Crystal; Symmetry; Theory; Result
FeCo4Pd3B8; P1, no. 1; GGA-PBEsol; "density 8.471 g/cm³; mean distance to the nearest neighbour 1.954 Å; lattice constant a 4.002 Å; lattice constant b 5.548 Å; lattice constant c 6.158 Å; mean distance from Pd to its 7 nearest neighbours 2.249 Å"
BiSbSTeSe; Cm; rev-vdW-DF2; "density 6.457 g/cm³; mean distance to the nearest neighbour 2.818 Å; lattice constant a 19.83 Å; lattice constant b 4.155 Å; lattice constant c 7.168 Å; β of the conventional cell 97.49 °"
CoPt2Al4; P2/m; r²SCAN; "density 9.180 g/cm³; mean distance to the nearest neighbour 2.466 Å; lattice constant a 7.149 Å; lattice constant b 4.152 Å; lattice constant c 7.233 Å; β of the conventional cell 110.2 °"
Hf2VN2; C2/m, no. 12; r²SCAN; "density 11.61 g/cm³; mean distance to the nearest neighbour 2.073 Å; lattice constant a 9.919 Å; lattice constant b 4.576 Å; lattice constant c 6.096 Å; β of the conventional cell 115.6 °"
Pd4Ge4SeS3; P1; r²SCAN; "density 6.992 g/cm³; mean distance to the nearest neighbour 2.380 Å; lattice constant a 5.915 Å; lattice constant b 5.949 Å; lattice constant c 6.016 Å; mean distance from S to its 4 nearest neighbours 2.457 Å"
SnPt3S8; P-3m1; r2SCAN+D3(BJ); "density 6.720 g/cm³; mean distance to the nearest neighbour 2.406 Å; lattice constant a 7.146 Å; lattice constant c 5.366 Å; mean distance from Sn to its 6 nearest neighbours 2.545 Å; mean distance from Pt to its 6 nearest neighbours 2.394 Å"
Fe2Sn3Pb; Fmm2; r²SCAN; "density 9.191 g/cm³; mean distance to the nearest neighbour 2.794 Å; lattice constant a 5.364 Å; lattice constant b 9.598 Å; lattice constant c 9.474 Å; mean distance from Sn to its 15 nearest neighbours 3.265 Å"
AlGa7P4As4; P-1, no. 2; GGA-PBEsol; "density 5.516 g/cm³; mean distance to the nearest neighbour 2.556 Å; lattice constant a 7.147 Å; lattice constant b 7.193 Å; lattice constant c 7.238 Å; mean distance from Al to its 6 nearest neighbours 2.583 Å"